Au(111) on Ga2O3(0001) (corundum structure) / r2SCAN+rVV10 with HSE06 band edges / n-type barrier height: 2.71 eV [experimental value: Au on Ga2O3 (β): Schottky barrier for electrons = 1.97 eV (single crystal, (010) face, 300 K, inhomogeneous barrier, C-V)]